DFT results

hydroxylated α-cristobalite SiO2(101) (single silanols, 4.9 OH/nm²), band of the rock of CH3 bonded to C (mixed with the C-C stretch of CH3 bonded to C; symmetric N-C stretch of CH2 bonded to C and N; the 3rd highest in wavenumber of 7 such; one mode per cell) at the reacting site after the step O-H* + Hf(NEt2)4 → O-Hf(NEt2)3* + HNEt2, 1.6 nm² surface cell; r2SCAN+rVV10 (remark: such values missed their lab check in r2SCAN+rVV10; the product may have lower forms); band position (harmonic approximation) 891 cm⁻¹